ferroelectric lithium metatantalate was studied in r2SCAN, where its static εr equals 37.4. When it is measured, the static permittivity is 47 (LiNbO3 type, single crystal, at 1 kHz).
Within r2SCAN, antifluorite lithium sulphide (space group Fm-3m, #225) is found to have a static εr of 7.2.
NiInGaF6 (space group P312, #149) was studied in r2SCAN+U and HSE06, where its static εr equals 11.7.
Within r2SCAN, Cu2HgSiS4 (space group I-42m, #121) is found to have a static εr of 13.0.
Within r2SCAN, vanadia (space group Fdd2, #43) is found to have a static εr of 5.7. As measured, V2O5 (Pmmn) has a static permittivity of 14.
BaAg2GeS4 (space group I222, #23) was studied in r2SCAN, where its static εr equals 11.7.
Within r2SCAN, CuInSnS4 thiospinel (space group Imma, #74) is found to have a static εr of 14.1.
Within r2SCAN, NaMg2(SeO3)2(OH) (space group Pnma) is found to have a static εr of 5.9.
SrGaPO (space group P63mc, #186) was studied in r2SCAN, where its static εr equals 11.5.
PtSnS4 (space group C2/m, #12) was studied in r2SCAN and r2SCAN+rVV10, where its static εr equals 12.9.
PuBr3-type dysprosium(III) chloride was studied in r2SCAN and r2SCAN+rVV10, where its static εr equals 8.0.
Within r2SCAN and r2SCAN+rVV10, Ba3ThSe7 (space group Imm2, #44) is found to have a static εr of 12.0.
RbZn(HSeO3)2Br (space group P2/c, #13) was studied in r2SCAN, where its static εr equals 6.4.
niobium(V) oxychloride (space group P-421m, #113) was studied in r2SCAN and r2SCAN+rVV10, where its static εr equals 6.9.
Within r2SCAN, YBi(PO4)2 (space group I-4m2, #119) is found to have a static εr of 14.4.
MnPtSbO6 (space group Pc, #7) was studied in r2SCAN+U and HSE06, where its static εr equals 11.4.